[PBEsol] aluminum gallium nitride AlGa2N3 (Imm2, #44), (1 0 0) face, thickness t = 9.5 Å: ionization energy = 5.8 eV
[PBEsol] MnFePdNi (Pmm2), (110) surface, 8.5 Å film: density of states within about 0.2 eV of the Fermi level = 0.824 states/eV per atom, spin polarisation near the Fermi level = -53.63 %, largest spin moment on one atom = 3.681 μB
[PBE+D3(BJ)] beryllium chloride BeCl2 (P-3m1, #164), 2D form, number of layers: 4: ionization energy = 7.6 eV
[r²SCAN] rock-salt InP (Fm-3m): lattice constant a = 5.494 Å